Calculated properties

Within rev-vdW-DF2, SnHfZrS₆ [P3m1] (at the lattice parameters of ZrHfSnSe₆) is found to have a G_H of 15.27 GPa, an E_Hill of 34.35 GPa, a second-order elastic constant C11 of 98.04 GPa, a second-order elastic constant C12 of 14.06 GPa and a second-order elastic constant C13 of -1.22 GPa.

SnZnCuAgTe₄ [C2] was studied in DFT (r2SCAN), where its mean atomic volume equals 30.4 A^3/atom.

Within DFT (LDA), Rh7Cd [Fm-3m] (on the lattice of Rh7In) is found to have an electronic density of states near the Fermi level (within about 0.2 eV) of 1.268 states/eV per atom.

Within DFT (r2SCAN), Zn₃MgSTe₃ [Amm2] (+2% axial strain in the [100] direction) is found to have an electron effective mass of 0.15 m₀.

Mn₄BeMgSe₆ [P3m1] was studied in SevenNet-0 (machine-learned potential), where its mean atomic volume equals 24.8 A^3/atom.

Rb₃AsS₄ [I4̄3m] was studied in AM05 (remark: doubtful), where its electron effective mass equals 0.97 m₀.

ordered Cd₀.₄Mg₀.₆Se [I4̄m2] was studied in PBEsol+D3(BJ)+SOC (remark: doubtful: it includes the strain energy of another functional's geometry), where its heat of formation equals -0.89 eV atom⁻¹.

TiCu₂MgO₄ [I4̄] was studied in hybrid DFT (HSE06), where its electron effective mass equals 0.54 m₀.

Within DFT (r2SCAN), PtSnS₄ [P4̄m2] (+3% axial strain in the [001] direction) is found to have a theoretical smallest valence-to-conduction band gap at the same k-point of 1.799 eV.

brookite TiO2 [Pbca] (+1.8% shear strain between [001] and [100]) was studied in RS-DDH, where its theoretical bandgap energy equals 3.69 eV. Experiment gives unstrained TiO2 (brookite, Pbca) a band gap of 3.2 eV (direct).

ScLuGe₂O₇ [C2] was studied in DFT-PBEsol, where its heat of formation equals -2.66 eV atom⁻¹.

Pb₅Ge₆C [Pm] (at the lattice parameters of Sn₅Ge₆C) was studied in DFT (LDA), where its electronic density of states near the Fermi level (within about 0.4 eV) equals 0.370 states/eV per atom.